DFT results

* BaAcAlS4 (space group P21/m): r2SCAN+rVV10 E_above_hull 0.0 meV/atom, atomisation energy per atom 5.32 eV atom⁻¹, density ρ 4.65 g cm⁻³, formation energy per atom including spin-orbit coupling -2.155 eV atom⁻¹
* tetragonal MnNiIr$_{2}$ (space group I$\bar{4}$m2, No. 119): r2SCAN plasma frequency 3.59 eV, r.m.s. Fermi speed 2.35 ×10⁵ m/s, ρ·λ 11.4 ×10⁻¹⁶ Ω m², lowest Drude plasma frequency 2.88 eV, ω$_{p}$,max 3.90 eV, resistivity scaling figure of merit ρλ for the best axis 10.1 ×10⁻¹⁶ Ω m²
* monoclinic CaSbCl$_{6}$ (space group C2/m, No. 12): r2SCAN+rVV10 magnetic moment per atom 0.00 μ_B/atom
* monoclinic Ba$_{5}$Bi$_{5}$O$_{13}$ (space group C2, No. 5): r2SCAN density ρ 7.66 g cm⁻³
* triclinic MgSb$_{2}$H$_{4}$F$_{16}$ (space group P$\bar{1}$, No. 2): r2SCAN+rVV10 F 2p orbital occupancy per atom 5.6, centre of gravity of the occupied F 2p states with respect to the top of the valence band -1.57 eV
* orthorhombic RbZnCl$_{3}$ (space group Cmc2$_{1}$, No. 36): r2SCAN+rVV10 hole effective mass along the a axis 0.84 mₑ, c-axis hole effective mass 9.2 mₑ, b-axis hole effective mass 19 mₑ
* tetragonal TiIrPtZn (space group I$\bar{4}$m2, No. 119): r2SCAN ε$_{2}$ at 0.5 eV excluding the intraband (Drude) term 12, ε$_{2}$ at 0.75 eV excluding the intraband (Drude) term 11, ε$_{2}$ at 1 eV excluding the intraband (Drude) term 13, ε$_{2}$ at 1.25 eV excluding the intraband (Drude) term 16, ε$_{2}$ at 1.5 eV excluding the intraband (Drude) term 16, ε$_{2}$ at 2 eV excluding the intraband (Drude) term 28
* ScHfNiPt (space group F-43m): r2SCAN volume 16.9 Å3/atom
* monoclinic Pd$_{3}$AuBi (space group P2$_{1}$/m, No. 11): r2SCAN E$_{f}$ -0.19 eV atom⁻¹
* Cs2AgYI6 (space group Fm-3m): r2SCAN+rVV10 electron effective mass for density of states calculations 0.94 mₑ, 300 K effective density of conduction-band states N$_{C}$ 2.3e+19 cm⁻³, energy of the next conduction band above the lowest one 0.15 eV, hole effective mass m$_{p}$* 0.68 mₑ, hole density-of-states effective mass 5.4 mₑ, effective valence band density of states (300 K) 3.1e+20 cm⁻³
* tetragonal In$_{2}$SbSe (space group P4/mmm, No. 123): r2SCAN+rVV10 E$_{f}$ -0.36 eV atom⁻¹
* trigonal Y$_{10}$Si$_{6}$B (space group P$\bar{3}$1m, No. 162): r2SCAN Y–B nearest-neighbor distance 2.55 Å, Y–Si nearest-neighbor distance 2.94 Å
* tetragonal Co$_{4}$AgGa$_{5}$ (space group P4/mmm, No. 123): r2SCAN ε$_{2}$ at 3 eV excluding the intraband (Drude) term 11, ε$_{2}$ at 5 eV excluding the intraband (Drude) term 12
* orthorhombic Sr$_{3}$Cu (space group Pnma, No. 62): r2SCAN E$_{f}$ 0.02 eV atom⁻¹
* K4(O2)F6 (space group P-1): r2SCAN volume 19.2 Å3/atom
* MgCoSn (space group Pnma): r2SCAN DOS at E$_{F}$ with SOC 0.29 per eV per atom